Computed values

When an F atom (bonded to Si; F-Si 1.63 Å) of intact adsorbed SiF4 on clean monoclinic HfO2(-111) surface (surface concentration Γ = 0.76 nm⁻²) is calculated with r²SCAN ΔSCF on r²SCAN+rVV10 geometries (remark: not checked against measurements; at best metastable, as a reacted form is lower), the E_B(F 1s) − E_B(F 1s, F bonded to Si in SiF4 gas) is -3.85 eV, the initial-state contribution to the fluorine 1s chemical shift from fluorine bonded to silicon in SiF4 vapour is -2.11 eV and the final-state contribution to the F 1s core-level shift relative to F bonded to Si in gas-phase SiF4 is -1.74 eV.

When aqueous Si-F bond hydrolysis in the halogen-etched Si model cluster Si(SiH3)3-F (1 further explicit water, in pure water, an alternative to the lowest path found, associative path) is calculated with ωB97M-V/C-PCM//B3LYP-D4 (remark: this method missed its lab check), the Gibbs free energy of activation ΔG‡ at 25 °C for the greatest climb from the reactants or any previously reached minimum is 115.3 kJ mol⁻¹.

We ran HSE06//r²SCAN+rVV10 on the removal of one surface atom as AlF3(g) on hydroxylated α-Al2O3(1-102), with 4.1 terminal OH and 4.1 bridging OH per nm², after replacing 8.2 OH per nm² by F (surface unit cell of 1.22 nm²) (remark: not checked against measurements; a rebuilt layer, which a real surface needn't reach; an upper bound; the starting surface has a lower form) and found that its energy of removal at the most favourable site found, using surface ligands where any are needed is 4.55 eV.

When a shorted metal-insulator-metal capacitor with WSi2(110) electrodes and a wurtzite ZnO(0001) dielectric (8 cation planes thick, tetragonal WSi2 strained to fit the film, abrupt single-domain model, planes counted from the interface that the polarization points away from) is calculated with r²SCAN+rVV10 (remark: not checked against measurements; the electrode is strained by up to 5.8%), the PDOS of cation plane 1 at the Fermi level is 0.020 per eV per cation, the PDOS of cation plane 2 at the Fermi level is 0.0067 per eV per cation, the PDOS of cation plane 3 at the Fermi level is 0.0034 per eV per cation, the PDOS of cation plane 4 at the Fermi level is 0.0017 per eV per cation, the PDOS of cation plane 5 at the Fermi level is 0.00093 per eV per cation and the PDOS of cation plane 6 at the Fermi level is 0.0015 per eV per cation.

We ran r²SCAN+rVV10 on the band of the symmetric C-H stretch of CH3 bonded to N (2 modes per cell) at the reacting site after the step SiMe3* → SiMe2* + Me* (earlier: SiMe3(NMe2) dissociates at its bond to NMe2) on bare aluminum (111) substrate (1.1 nm² supercell) (remark: not checked against measurements; the product may have lower forms) and found that its infrared band strength per cell for out-of-plane polarisation is 7.7 km/mol.

When a C atom (in C4H10Ga; bonded to 2 H, C and Ga; C-C 1.54 Å, C-Ga 1.97 Å) of the adsorbed product of the step O-H* + GaEt3 → O-GaEt2* + C2H6 on (010) β-Ga2O3 hydroxylated to 5.8 bridging and 5.8 terminal OH/nm² (surface concentration Γ = 0.73 nm⁻²) is calculated with HSE06 ΔSCF on r²SCAN+rVV10 geometries (remark: not checked against measurements; the product may have lower forms), the ΔBE(C 1s) relative to C bonded to 2 H, C and Ga in gaseous GaEt3 is -0.98 eV.

When [Mg(C3H2O4)(OH)(H2O)3]⁻(aq) (octahedral, singlet, ligand bound by 2 carboxyl O; ligand, in any protonation state: malonate) is calculated with ωB97M-V/SMD//B3LYP-D4 with no outer waters, the Mg IAO atomic charge is 1.64 e, the intrinsic atomic orbital charge on the malonate ligand is -1.86 e, the hydroxide ligand IAO charge is -0.83 e, the mean IAO charge of the aqua ligands is 0.01 e and the most positive IAO partial charge among the hydrogen atoms is 0.429 e.

We ran HSE06 band edges on the r²SCAN+rVV10 line-up on a ferroelectric Pca2_1 Hf0.5Zr0.5O2(001) film sandwiched between W(110) electrodes under short-circuit conditions (thickness 8 cation planes, ordered alloy, bcc W electrodes strained onto the film, abrupt single-domain, P with respect to cubic fluorite, top interface with its first electrode layer replaced by Nb, P directed away from the top) (remark: this method missed its lab check) and found that its n-type SBH (polarization away from the interface) is 1.59 eV, its electron injection barrier at the electrode to which the polarization points is 2.45 eV, its hole injection barrier at the electrode from which the polarization points away is 4.20 eV and its Φ_p (P pointing toward the interface) is 3.34 eV.

When the dissociation of adsorbed Ir(CH2CHCH2)(CO)3 into adsorbed Ir(CH2CCH2)(CO)3 and H on NH-precovered Ir(111) (5.6 NH per nm²) (1.61 nm² surface supercell) is calculated with rev-vdW-DF2 (remark: the layer has a lower arrangement that the search missed; the layer rearranges into a higher form than its reference, and a lower one may exist; the search may have missed a lower arrangement of the layer), the C-H bond length in the transition state (breaking bond) is 1.49 Å, the transition-state imaginary-mode wavenumber with immobile slab atoms, sign dropped is 599 1/cm, the Bader charge on the adsorbate in the transition state (net) is -0.70 e and the ZPE correction to the forward barrier is -0.15 eV.

We ran r²SCAN on HSE06 geometries on a defect pair of Hf incorporated on the Si sublattice and C incorporated on the Si sublattice in β-Si3N4 [P63/m] (charge -1, spin 1/2, about Cs symmetry, nucleus: Hf with 5 N at 2.01 to 2.30 Å, part of the defect, 2.97 Å from the atom with the most spin) and found that its spin density integrated over the atom's Voronoi cell is 0.035 electrons.

When a surface O atom (bonded to H, and to In of the adsorbate; accepting 2 H bonds from O, donating an H bond to O; 1.3 Å above the adsorbate-free surface's top heavy atom) beside reacted InMe3 (split into C2H7InO (with OH from the slab, with no bond to the surface) and CH3 (on Si)) on Si(111) surface with each topmost Si atom capped by one OH (surface concentration Γ = 0.87 nm⁻²) is calculated with HSE06 ΔSCF on r²SCAN+rVV10 geometries (remark: its lab check passed, but had no case like this; an idealized termination; other products may be lower), the E_B(O 1s) (adsorbate-free surface E_vac = 0, calibrated to one experimental line) is 535.59 eV.

When the reaction cyclo[CCHCHCHCH]* → cyclo[CCCHCHCH]* + H* on Si-terminated PtSi(011) (axes b < a < c) precovered with 12.7 Pt per nm² (1.58 nm² cell) is calculated with optB88-vdW//rev-vdW-DF2 (remark: the same calculation in rev-vdW-DF2 missed its lab check on clean surfaces' barriers; the surface itself rearranges; the layer rearranges into a lower form than its reference; an adsorbed state may be short-lived; the layer has a lower arrangement that the search missed; counts from the reactant's rearranged layer; the top may be too high, as its layer is in a higher form than the reactant's; the layer is metastable), the barrier height from the adsorbed reactant to the transition state is 1.04 eV.